Simulation summary

## fcc copper(111) / fcc iridium(111), listed from the bottom up, coherent, strained by up to 3.8%, close-packed rows parallel
RPBE results
remark: the same calculation in r2SCAN missed its lab check; an idealized interface
Wad of the Cu/Ir interface with Cu below: 2.94 J/m²

## Ru(0001)/HfSi(010) junction between hcp Ru and FeB-type HfSi, bottom-to-top order, 12:2 surface-cell match, maximum strain 1.7%, 1° twist between close-packed rows of successive crystals
r²SCAN results
remark: this method missed its lab check; an idealized interface
Wa for HfSi over Ru: 3.76 J/m²

## face-centred cubic Rh(111) contact with a 4-atomic-layer rocksalt-structure TiN(001) interlayer, stack listed bottom to top, 16:11:16 surface unit cells, maximum strain 1.6%, twist between close-packed rows of successive crystals 4° then 4°, leads twinned
GGA-PBEsol results
remark: the same calculation in r2SCAN missed its lab check; an idealized interface
work of adhesion per unit area of the upper Rh to the TiN: 2.25 J/m²

## the bcc Mo(110) / Al2Mo-terminated R-3c Al5Mo(0001) junction, listed from the bottom up, matched at 15:5 surface cells, strained by up to 2.7%, close-packed rows parallel
r²SCAN results
remark: this method missed its lab check; an idealized interface
Wa for Al5Mo over Mo: 4.36 J/m²